rigid-ion Morse (force field) gives Ba3NiO4 (barium nickel oxide) (space group R-3c, #167) (under uniaxial strain of +2.4% in the [11-20] direction) an energy relative to the unstrained cell of 2.745 meV/atom and a uniaxial stress, positive in tension of 1.877 GPa.
r²SCAN gives Al6TeO12 (space group R-3, #148) an elastic constant C13 of 168.4 GPa, an elastic constant C33 of 352.0 GPa, an elastic constant C44 of 156.4 GPa, a Poisson's ratio (Hill average) of 0.276, a longitudinal speed of sound in a polycrystal of 9.280 km/s and a transverse speed of sound in a polycrystal of 5.159 km/s.